Pd5Mg (C2/m, monoclinic)
functional: r2SCAN meta-GGA
interband part of Im ε(ω) at a photon energy of 3 eV: 10
interband part of Im ε(ω) at a photon energy of 5 eV: 5.6

In2ScSr (Pmma, orthorhombic)
functional: r2SCAN meta-GGA
interband part of Im ε(ω) at a photon energy of 0.5 eV: 39
interband part of Im ε(ω) at a photon energy of 0.75 eV: 27
interband part of Im ε(ω) at a photon energy of 1 eV: 27
interband part of Im ε(ω) at a photon energy of 1.25 eV: 25
interband part of Im ε(ω) at a photon energy of 1.5 eV: 22
interband part of Im ε(ω) at a photon energy of 2 eV: 20

RuCaN3 (P2/m, monoclinic)
functional: r2SCAN meta-GGA
interband part of Im ε(ω) at a photon energy of 3 eV: 7.7
interband part of Im ε(ω) at a photon energy of 5 eV: 4.5

Ni2TaSn (P63/mmc)
functional: r2SCAN meta-GGA
interband part of Im ε(ω) at a photon energy of 3 eV: 21
interband part of Im ε(ω) at a photon energy of 5 eV: 11

CoFe3Zr2 (P6_3/mmc, hexagonal)
functional: r2SCAN meta-GGA
interband part of Im ε(ω) at a photon energy of 0.5 eV: 71
interband part of Im ε(ω) at a photon energy of 0.75 eV: 42
interband part of Im ε(ω) at a photon energy of 1 eV: 32
interband part of Im ε(ω) at a photon energy of 1.25 eV: 36
interband part of Im ε(ω) at a photon energy of 1.5 eV: 38
interband part of Im ε(ω) at a photon energy of 2 eV: 27

AgZr2 (P4/nmm, tetragonal)
functional: r2SCAN meta-GGA
interband part of Im ε(ω) at a photon energy of 0.5 eV: 92
interband part of Im ε(ω) at a photon energy of 0.75 eV: 45
interband part of Im ε(ω) at a photon energy of 1 eV: 26
interband part of Im ε(ω) at a photon energy of 1.25 eV: 24
interband part of Im ε(ω) at a photon energy of 1.5 eV: 23
interband part of Im ε(ω) at a photon energy of 2 eV: 18

Ti2Ir2Sn (P4/mbm)
functional: r2SCAN meta-GGA
interband part of Im ε(ω) at a photon energy of 0.5 eV: 45
interband part of Im ε(ω) at a photon energy of 0.75 eV: 45
interband part of Im ε(ω) at a photon energy of 1 eV: 46
interband part of Im ε(ω) at a photon energy of 1.25 eV: 45
interband part of Im ε(ω) at a photon energy of 1.5 eV: 31
interband part of Im ε(ω) at a photon energy of 2 eV: 28

Ga2Zn5Ag4 (C2/m, monoclinic)
functional: r2SCAN meta-GGA
interband part of Im ε(ω) at a photon energy of 0.5 eV: 108
interband part of Im ε(ω) at a photon energy of 0.75 eV: 74
interband part of Im ε(ω) at a photon energy of 1 eV: 60
interband part of Im ε(ω) at a photon energy of 1.25 eV: 45
interband part of Im ε(ω) at a photon energy of 1.5 eV: 40
interband part of Im ε(ω) at a photon energy of 2 eV: 23

Pd4Ca3Sb4 (Immm, orthorhombic)
functional: r2SCAN meta-GGA
interband part of Im ε(ω) at a photon energy of 0.5 eV: 25
interband part of Im ε(ω) at a photon energy of 0.75 eV: 19
interband part of Im ε(ω) at a photon energy of 1 eV: 16
interband part of Im ε(ω) at a photon energy of 1.25 eV: 12
interband part of Im ε(ω) at a photon energy of 1.5 eV: 11
interband part of Im ε(ω) at a photon energy of 2 eV: 12

Pb3TlCa4 (P4/mmm, tetragonal)
functional: r2SCAN meta-GGA
interband part of Im ε(ω) at a photon energy of 0.5 eV: 70
interband part of Im ε(ω) at a photon energy of 0.75 eV: 68
interband part of Im ε(ω) at a photon energy of 1 eV: 22
interband part of Im ε(ω) at a photon energy of 1.25 eV: 12
interband part of Im ε(ω) at a photon energy of 1.5 eV: 8.9
interband part of Im ε(ω) at a photon energy of 2 eV: 4.2

Co5Ga4Ge (P4/mmm)
functional: r2SCAN meta-GGA
interband part of Im ε(ω) at a photon energy of 0.5 eV: 37
interband part of Im ε(ω) at a photon energy of 0.75 eV: 29
interband part of Im ε(ω) at a photon energy of 1 eV: 22
interband part of Im ε(ω) at a photon energy of 1.25 eV: 20
interband part of Im ε(ω) at a photon energy of 1.5 eV: 18
interband part of Im ε(ω) at a photon energy of 2 eV: 16

AlZnCoZr (F-43m, cubic)
functional: r2SCAN meta-GGA
interband part of Im ε(ω) at a photon energy of 3 eV: 18
interband part of Im ε(ω) at a photon energy of 5 eV: 11

LiIn (Fd-3m)
functional: r2SCAN meta-GGA
interband part of Im ε(ω) at a photon energy of 0.5 eV: 4.6
interband part of Im ε(ω) at a photon energy of 0.75 eV: 18
interband part of Im ε(ω) at a photon energy of 1 eV: 38
interband part of Im ε(ω) at a photon energy of 1.25 eV: 36
interband part of Im ε(ω) at a photon energy of 1.5 eV: 30
interband part of Im ε(ω) at a photon energy of 2 eV: 33

Mo3K2As3 (P-6m2, hexagonal)
functional: r2SCAN+rVV10
interband part of Im ε(ω) at a photon energy of 0.5 eV: 7.6
interband part of Im ε(ω) at a photon energy of 0.75 eV: 2.2
interband part of Im ε(ω) at a photon energy of 1 eV: 3.2
interband part of Im ε(ω) at a photon energy of 1.25 eV: 6.0
interband part of Im ε(ω) at a photon energy of 1.5 eV: 7.7
interband part of Im ε(ω) at a photon energy of 2 eV: 10

Sn2Al3NiCa3 (P-62m, hexagonal)
functional: r2SCAN meta-GGA
interband part of Im ε(ω) at a photon energy of 3 eV: 13
interband part of Im ε(ω) at a photon energy of 5 eV: 5.8

Al2IrMn (I4/mmm, tetragonal)
functional: r2SCAN meta-GGA
interband part of Im ε(ω) at a photon energy of 0.5 eV: 24
interband part of Im ε(ω) at a photon energy of 0.75 eV: 29
interband part of Im ε(ω) at a photon energy of 1 eV: 23
interband part of Im ε(ω) at a photon energy of 1.25 eV: 20
interband part of Im ε(ω) at a photon energy of 1.5 eV: 19
interband part of Im ε(ω) at a photon energy of 2 eV: 20

Ca4Y3ScSe8 (R-3m)
functional: r2SCAN meta-GGA
interband part of Im ε(ω) at a photon energy of 0.5 eV: 1.4
interband part of Im ε(ω) at a photon energy of 0.75 eV: 1.1
interband part of Im ε(ω) at a photon energy of 1 eV: 4.3
interband part of Im ε(ω) at a photon energy of 1.25 eV: 5.3
interband part of Im ε(ω) at a photon energy of 1.5 eV: 2.7
interband part of Im ε(ω) at a photon energy of 2 eV: 1.4

Ni7B3 (P6_3mc, hexagonal)
functional: r2SCAN meta-GGA
interband part of Im ε(ω) at a photon energy of 0.5 eV: 118
interband part of Im ε(ω) at a photon energy of 0.75 eV: 67
interband part of Im ε(ω) at a photon energy of 1 eV: 37
interband part of Im ε(ω) at a photon energy of 1.25 eV: 28
interband part of Im ε(ω) at a photon energy of 1.5 eV: 20
interband part of Im ε(ω) at a photon energy of 2 eV: 17

Al2Ir2Sr (I4/mmm, tetragonal)
functional: r2SCAN meta-GGA
interband part of Im ε(ω) at a photon energy of 0.5 eV: 76
interband part of Im ε(ω) at a photon energy of 0.75 eV: 33
interband part of Im ε(ω) at a photon energy of 1 eV: 19
interband part of Im ε(ω) at a photon energy of 1.25 eV: 12
interband part of Im ε(ω) at a photon energy of 1.5 eV: 14
interband part of Im ε(ω) at a photon energy of 2 eV: 27

TiPd12Sb3 (P4/mmm)
functional: r2SCAN meta-GGA
interband part of Im ε(ω) at a photon energy of 3 eV: 15
interband part of Im ε(ω) at a photon energy of 5 eV: 7.4

PtPd5Mg2 (Pbam, orthorhombic)
functional: r2SCAN meta-GGA
interband part of Im ε(ω) at a photon energy of 0.5 eV: 71
interband part of Im ε(ω) at a photon energy of 0.75 eV: 45
interband part of Im ε(ω) at a photon energy of 1 eV: 30
interband part of Im ε(ω) at a photon energy of 1.25 eV: 24
interband part of Im ε(ω) at a photon energy of 1.5 eV: 19
interband part of Im ε(ω) at a photon energy of 2 eV: 16

Ag2SrNaTe4 (I4mm, tetragonal)
functional: r2SCAN+rVV10
interband part of Im ε(ω) at a photon energy of 0.5 eV: 21
interband part of Im ε(ω) at a photon energy of 0.75 eV: 5.7
interband part of Im ε(ω) at a photon energy of 1 eV: 2.6
interband part of Im ε(ω) at a photon energy of 1.25 eV: 1.5
interband part of Im ε(ω) at a photon energy of 1.5 eV: 0.99
interband part of Im ε(ω) at a photon energy of 2 eV: 0.90

CuPt3Sr2Si4 (P-4m2, tetragonal)
functional: r2SCAN meta-GGA
interband part of Im ε(ω) at a photon energy of 0.5 eV: 68
interband part of Im ε(ω) at a photon energy of 0.75 eV: 51
interband part of Im ε(ω) at a photon energy of 1 eV: 33
interband part of Im ε(ω) at a photon energy of 1.25 eV: 25
interband part of Im ε(ω) at a photon energy of 1.5 eV: 19
interband part of Im ε(ω) at a photon energy of 2 eV: 12

AuAgSc2 (P4/mmm, tetragonal)
functional: r2SCAN meta-GGA
interband part of Im ε(ω) at a photon energy of 3 eV: 7.7
interband part of Im ε(ω) at a photon energy of 5 eV: 6.4

Fe2TaTi (P4/mmm, tetragonal)
functional: r2SCAN meta-GGA
interband part of Im ε(ω) at a photon energy of 3 eV: 21
interband part of Im ε(ω) at a photon energy of 5 eV: 14

In2Pd4Ba3 (C2/m, monoclinic)
functional: r2SCAN meta-GGA
interband part of Im ε(ω) at a photon energy of 3 eV: 7.5
interband part of Im ε(ω) at a photon energy of 5 eV: 4.2

Cm (Fm-3m, cubic)
functional: r2SCAN meta-GGA
interband part of Im ε(ω) at a photon energy of 0.5 eV: 72
interband part of Im ε(ω) at a photon energy of 0.75 eV: 32
interband part of Im ε(ω) at a photon energy of 1 eV: 31
interband part of Im ε(ω) at a photon energy of 1.25 eV: 37
interband part of Im ε(ω) at a photon energy of 1.5 eV: 40
interband part of Im ε(ω) at a photon energy of 2 eV: 21

La2PdCu (P21/m)
functional: r2SCAN meta-GGA
interband part of Im ε(ω) at a photon energy of 3 eV: 11
interband part of Im ε(ω) at a photon energy of 5 eV: 6.4

Rh2RuTa (P4/mmm, tetragonal)
functional: r2SCAN meta-GGA
interband part of Im ε(ω) at a photon energy of 0.5 eV: 51
interband part of Im ε(ω) at a photon energy of 0.75 eV: 32
interband part of Im ε(ω) at a photon energy of 1 eV: 29
interband part of Im ε(ω) at a photon energy of 1.25 eV: 41
interband part of Im ε(ω) at a photon energy of 1.5 eV: 32
interband part of Im ε(ω) at a photon energy of 2 eV: 34

Sn4NiY (Cmmm, orthorhombic)
functional: r2SCAN meta-GGA
interband part of Im ε(ω) at a photon energy of 3 eV: 17
interband part of Im ε(ω) at a photon energy of 5 eV: 7.5

Ti2RhPd (I4/mmm)
functional: r2SCAN meta-GGA
interband part of Im ε(ω) at a photon energy of 0.5 eV: 76
interband part of Im ε(ω) at a photon energy of 0.75 eV: 45
interband part of Im ε(ω) at a photon energy of 1 eV: 40
interband part of Im ε(ω) at a photon energy of 1.25 eV: 34
interband part of Im ε(ω) at a photon energy of 1.5 eV: 29
interband part of Im ε(ω) at a photon energy of 2 eV: 16

CaAgAuAl2 (Imm2)
functional: r2SCAN meta-GGA
interband part of Im ε(ω) at a photon energy of 0.5 eV: 65
interband part of Im ε(ω) at a photon energy of 0.75 eV: 29
interband part of Im ε(ω) at a photon energy of 1 eV: 18
interband part of Im ε(ω) at a photon energy of 1.25 eV: 15
interband part of Im ε(ω) at a photon energy of 1.5 eV: 16
interband part of Im ε(ω) at a photon energy of 2 eV: 13